Simulation summary

Crystal & Space group & Method & Elastic constant C33 [GPa] & Elastic constant C44 [GPa] & Poisson's ratio (Hill average) & Longitudinal speed of sound in a polycrystal [km/s] & Transverse speed of sound in a polycrystal [km/s] & Elastic Debye temperature [K] \\
\hline
Pb$_2$SrS$_3$ & P-3m1, No. 164 & DFT (PBEsol) & 86.72 & 47.47 & 0.267 & 3.987 & 2.249 & 251.1 \\
Ta$_3$MoN$_4$ & P-6m2, No. 187 & hybrid DFT (HSE06) & 869.7 & 211.6 & 0.241 & 7.065 & 4.128 & 623.0 \\